Computed values

Crystal, Space group, System, Theory, Remark, Result
Ca5EuAg3Si5, Cm, -, PBE+U, -, largest spin moment on one atom 6.730 μB
LiMgF₃, Pm-3m, -, PBE+D3(BJ), -, energy of formation -3.14 eV per atom
Al3B5N8, Pm, -, PBE+D3(BJ), -, lattice constant a 4.801 Å; lattice constant b 2.681 Å; lattice constant c 12.67 Å; density 2.546 g/cm³; mean distance to the nearest neighbour 1.520 Å; β of the conventional cell 98.73 °
Be₄Se₃S, P-43m, -, DFT (LDA), doubtful, lowest optical phonon at the zone centre (negative if imaginary) 141.6 cm⁻¹
AlB₃N₃As, P3m1, at a pressure of 2 GPa, PBE+D3(BJ), -, volume 10.5 Å³ per atom
NiNbO4, P2/c, on the lattice of FeNbO4, DFT (r2SCAN), -, mean distance to the nearest neighbour 1.946 Å; mean distance from the Ni site to its 6 nearest neighbours 1.992 Å
NaPbI3, Pm-3m, -, LDA+SOC, doubtful: it includes the strain energy of another functional's geometry, energy of formation -0.89 eV per atom
Pt₃Pd₄NiSi₈, Pm, at a pressure of 9 GPa, PET-OMAD-S (machine-learned potential), -, volume 13.7 Å³ per atom
WMo, Cmme, "+1.6% biaxial strain in the (001) plane, other dimensions held", DFT (PBE), -, density of states within about 0.2 eV of the Fermi level 0.555 states/eV per atom
LuRe₂SiC, Cmcm, -, DFT (PBE), -, energy of formation -0.43 eV per atom
Pb₂ZrSnO₆, Pmm2, -, HSE06@PBE, -, computed band gap 3.85 eV
Hf₃ZrO₈, P-42m, -1% uniaxial strain parallel to [001], DFT (r2SCAN), -, "energy relative to the unstrained cell 1.063 meV/atom; uniaxial stress, positive in tension -3.110 GPa"